Simulation summary

dissociation of adsorbed ZnI2 into adsorbed ZnI and I on Mo(110)
functional: optB88-vdW//rev-vdW-DF2
remark: the same calculation in rev-vdW-DF2 missed its lab check; a bond is so stretched that an adsorbate may be little more than its pieces
forward activation barrier from the adsorbed reactant: 0.02 eV

reaction HCOOH* → HCO* + OH* on Ru(0001) precovered with 2.9 tmm per nm², 1.02 nm² cell, tmm: trimethylenemethane
functional: RPBE//rev-vdW-DF2
remark: the reactant is unbound in this method, so this means little
forward activation barrier from the adsorbed reactant: 0.24 eV

reaction HI* → H* + I* on Ir(111) precovered with 1.9 (MeCp) per nm², surface cell area 1.61 nm²
functional: r²SCAN+rVV10//rev-vdW-DF2
remark: the same calculation in rev-vdW-DF2 missed its lab check on clean surfaces' barriers; the saddle is mainly another motion than the bond's breaking
forward activation barrier from the adsorbed reactant: 0.23 eV
Ea,rev (from separately adsorbed products): 2.20 eV

dissociation of adsorbed CF2C(O)CC(CF3)O into adsorbed CF3C(O)CC(CF)O and F on Rh(100)
functional: r²SCAN+rVV10//rev-vdW-DF2
remark: the same calculation in rev-vdW-DF2 missed its lab check
forward activation barrier from the adsorbed reactant: 0.59 eV